Simulation summary

* gas-phase reaction Co(acac)(cod) → Co(cod) + acac, acac: acetylacetonato, cod: 1,5-cyclooctadiene: PBE0-D3(BJ) (remark: a ground state's spin is unsure) shortest Co-O distance to the leaving ligand in the reactant 1.951 Å, longest Co-O distance to the leaving ligand in the reactant 1.996 Å, total Wiberg-Mayer bond order to the leaving ligand 0.49, Bader charge on the leaving ligand in the reactant -0.76 e, electronic dissociation energy to unrelaxed fragments 528 kJ/mol